Computed values

r2SCAN run on Ag₂Cu₃Al₈ [Cmmm, No. 65], In_Ag center, 1-in-4 replacement finished: electronic density of states near the Fermi level (within about 0.4 eV) = 0.266 states/eV per atom
EV93 run on TiMoS2Se2 [P3m1], neutral Ti vacancy, 24-atom cell (remark: doubtful: the cell, or its vacuum, may be too small for this result) finished: electronic density of states near the Fermi level (within about 0.4 eV) = 0.077 states/eV per atom
PBEsol run on FeBi2O6 [P42/mnm], Sn substituting for Bi, 1 in 8 finished: electronic density of states near the Fermi level (within about 0.4 eV) = 0.380 states/eV per atom, spin polarization around the Fermi energy = -17.26 %, total magnetic moment per cell = 7.94 Bohr magnetons, maximum spin magnetic moment on a single atom = 1.874 Bohr magnetons
PBEsol run on 3C-Ag finished: electronic density of states near the Fermi level (within about 0.4 eV) = 0.262 states/eV per atom
MS-B86bl run on Sr₂MgAu₄Si₃ [P4̄m2, No. 115], Va_Mg× center, periodic cell with 40 atoms finished: electronic density of states near the Fermi level (within about 0.4 eV) = 0.366 states/eV per atom
PBEsol run on CaSc₂Cu₉ [C2/m, No. 12] (remark: doubtful: the k-mesh, or the interpolation on it, may be too coarse) finished: electronic density of states near the Fermi level (within about 0.4 eV) = 0.625 states/eV per atom
PBEsol run on VTaGe [P6̄2m, No. 189] finished: electronic density of states near the Fermi level (within about 0.4 eV) = 0.751 states/eV per atom, spin polarization around the Fermi energy = -14.46 %, maximum spin magnetic moment on a single atom = 0.919 Bohr magnetons
PBEsol+D3 run on Au₁₂Ge [Im3̄, No. 204], Cu_Au center, 8.33% Cu-doped finished: electronic density of states near the Fermi level (within about 0.4 eV) = 0.335 states/eV per atom
r2SCAN+D3(BJ)-ATM run on La₄IrSe₂S [P2/m, No. 10], Va_Ir× center, periodic cell with 32 atoms finished: electronic density of states near the Fermi level (within about 0.4 eV) = 0.672 states/eV per atom
PBEsol run on Sr2BeP2 [Cmc21], neutral Li interstitial, 30-atom cell finished: electronic density of states near the Fermi level (within about 0.4 eV) = 0.101 states/eV per atom
WC run on Mg₃NiPd₂Ga₃ [P6̄2m, No. 189] (remark: doubtful) finished: electronic density of states near the Fermi level (within about 0.4 eV) = 0.395 states/eV per atom
optPBE-vdW run on Ti₅InGa₂ [I4/mcm, No. 140], Ti_Ga× center, periodic cell with 32 atoms finished: electronic density of states near the Fermi level (within about 0.4 eV) = 1.254 states/eV per atom
LDA run on NpPd₅Al₂ [I4/mmm, No. 139] (remark: not the ground state) finished: electronic density of states near the Fermi level (within about 0.4 eV) = 1.208 states/eV per atom, spin polarization around the Fermi energy = 79.44 %, maximum spin magnetic moment on a single atom = 3.241 Bohr magnetons
rev-vdW-DF2 run on AuBiSbF₁₂ [P1, No. 1] finished: electronic density of states near the Fermi level (within about 0.4 eV) = 0.177 states/eV per atom
PBEsol run on In5AlAs3Sb3 [Amm2], neutral Al-on-Sb antisite (6-fold site), 24-atom cell finished: electronic density of states near the Fermi level (within about 0.4 eV) = 0.407 states/eV per atom
r2SCAN run on TiNi₆Zn [P4/mmm, No. 123] finished: electronic density of states near the Fermi level (within about 0.4 eV) = 0.621 states/eV per atom, spin polarization around the Fermi energy = -52.32 %, maximum spin magnetic moment on a single atom = 0.296 Bohr magnetons
GAM run on C15 NbCr2 [Fd-3m] finished: electronic density of states near the Fermi level (within about 0.4 eV) = 1.154 states/eV per atom
LDA run on Ti₃WAl₂C₂ [P3m1, No. 156] finished: electronic density of states near the Fermi level (within about 0.4 eV) = 0.400 states/eV per atom
r2SCAN run on Zr₂Co₂Al [C2/m, No. 12] finished: electronic density of states near the Fermi level (within about 0.4 eV) = 0.843 states/eV per atom
HISS run on Zr3O [R-3c], Bi substituting for Zr, 1 in 24 finished: electronic density of states near the Fermi level (within about 0.4 eV) = 0.402 states/eV per atom
r2SCAN+D3(BJ)-ATM run on Ba₂Pt₆GaGe [R3̄m, No. 166] finished: electronic density of states near the Fermi level (within about 0.4 eV) = 0.366 states/eV per atom
HSE06 run on AuAg₇ [Fm3̄m, No. 225], Oᵢ× center, periodic cell with 32 atoms (remark: doubtful) finished: electronic density of states near the Fermi level (within about 0.4 eV) = 0.239 states/eV per atom
r2SCAN-L run on Y₅Ge₆ [Cmmm, No. 65], Sb_Ge center (9-fold site), 1-in-18 replacement finished: electronic density of states near the Fermi level (within about 0.4 eV) = 0.446 states/eV per atom
r2SCAN run on MoSi2-type Ti₂Pd [I4/mmm, No. 139], Sb_Pd center, 1-in-9 replacement finished: electronic density of states near the Fermi level (within about 0.4 eV) = 0.777 states/eV per atom